Computed values

We ran vdW-DF-C09 on Sr4AgCuO8 [C2/m] ((001) in-plane biaxial strain of -4.5%, no out-of-plane cell relaxation) (remark: doubtful) and found that its density of states within about 0.4 eV of the Fermi energy is 0.291 states/eV per atom.
We ran AM05 on Co3Ni4Ge4 [P3m1] (+1% equibiaxial strain in (11-20)) and found that its density of states within about 0.4 eV of the Fermi energy is 0.847 states/eV per atom.
When Sc2Ge2Te5 [P-3m1] (P-3m1 configuration, 14% heteroatomic pairs) is calculated with rev-vdW-DF2, the density of states within about 0.4 eV of the Fermi energy is 0.213 states/eV per atom and the energy relative to the P-3m1 ordering with 29% unlike pairs is -10.34 meV atom⁻¹.
When CsGa7 [R-3m] (-1.5% uniaxial strain along [1-100]) is calculated with DFT-PBEsol, the density of states within about 0.4 eV of the Fermi energy is 0.154 states/eV per atom, the total energy per atom referenced to zero strain is 1.125 meV atom⁻¹ and the uniaxial stress (tension positive) is -1.033 GPa.